Calculated properties

| Formula | Symmetry | Method | Remark | Result |
|---|---|---|---|---|
| HfWS5 | I4mm | DFT-PBE | - | E_form -0.46 eV/atom |
| VBiO4 | P-4m2, no. 115 | DFT-PBE | - | N(E) within ~0.2 eV of EF 0.308 states/eV per atom |
| Al3GaIn4N8 | Cm, no. 8 | PET-OMat-S (machine-learned potential) | - | cell volume per atom 13.3 Å^3/atom |
| ZrTi3VN5 | I4mm | RPBE | doubtful: it includes the strain energy of another functional's geometry | E_form -1.57 eV/atom |